According to LAK on r2SCAN geometries, a Ga atom (neighbours O at 1.82, 1.85, 1.85 and 1.91 Å; nearest metal Ga at 2.87 Å; 2.93 Å from the defect) at an O vacancy (charge +2; the missing O was bonded to 2 Ga; nearest metals Ga at 2.5 Å, Ga at 2.9 Å, Ga at 3.2 Å, Ga at 3.4 Å and Ga at 3.6 Å) in amorphous Ga2O3 (remark: such values missed their lab check; a learned potential made the glass; includes a lasting rearrangement of the glass) has a ⁷¹Ga NMR quadrupolar coupling parameter C_Q of 26.7 MHz and an electric field gradient asymmetry parameter of 0.76.
According to r2SCAN with semicore states, a Ga atom (bonded to 4 O at 1.82 to 1.85 Å) in amorphous GaZnO_x (Ga/Zn = 5/1) (pristine, quenched model 4) (remark: such values missed their lab check; a learned potential made the glass; the sign means little, as η is near 1) has a ⁷¹Ga NMR quadrupolar coupling parameter C_Q of 8.0 MHz.
At the DFT (r2SCAN) level, a Ga atom (bonded to 4 O; 3.99 Å from the defect) at an O vacancy (charge 0; the missing O was bonded to 3 Ga; nearest metals Ga at 1.5 Å, Ga at 1.8 Å, Ga at 2.4 Å, Ga at 2.9 Å and In at 3.6 Å) in amorphous In-Ga oxide (In:Ga = 1:5) (remark: such values missed their lab check; a learned potential made the glass) shows a ⁷¹Ga NMR quadrupolar coupling parameter C_Q of 11.9 MHz and an electric field gradient asymmetry parameter of 0.56.